a-InGaZnO4 model prepared by cooling at 3 K/ps, O atom (bonded to 1 In, 1 Ga and 1 Zn; 3.72 Å from the defect) at an O vacancy holding two H (charge +2; as one H on metal and a hydroxyl; the missing O was bonded to 1 In, 1 Ga and 2 Zn; nearest metals Ga at 1.9 Å, Zn at 2.1 Å, Zn at 2.5 Å, In at 2.6 Å and Ga at 3.5 Å) by DFT (r2SCAN) (remark: not checked against measurements; a learned potential made the glass; includes a lasting rearrangement of the glass; without the cell's charged background, about 0.2 eV higher per unit of positive charge; with the core hole its sign may differ) -> initial-state O 1s core-level binding energy shift relative to the O average in the defect-free film -0.15 eV, initial-state contribution to the O 1s binding energy shift, referenced to the same atom with no defect present 0.11 eV